DFT results

1. hexagonal GaN, B_Ga-B_Ga associate, charge +1, spin 1/2, about C1 symmetry, nucleus: Ga with 4 N at 1.93 to 2.00 Å, 2.0 Å from the atom with the most spin: r2SCAN on HSE06 geometries ⁶⁹Ga quadrupolar coupling constant CQ 18.0 MHz, spin-up minus spin-down electron count in the atom's Voronoi cell -0.007 electrons
2. beta-Ga2O3 (space group C2/m), N on O's site, charge +2, spin 1/2, on the O site with 3 Ga at a mean 1.91 Å, about C1 symmetry, nucleus: Ga with 3 O at 1.81 to 1.84 Å and 1 N at 1.95 Å, 1.95 Å from the atom with the most spin: r2SCAN on HSE06 geometries ⁶⁹Ga quadrupolar coupling constant CQ 18.8 MHz, spin-up minus spin-down electron count in the atom's Voronoi cell -0.002 electrons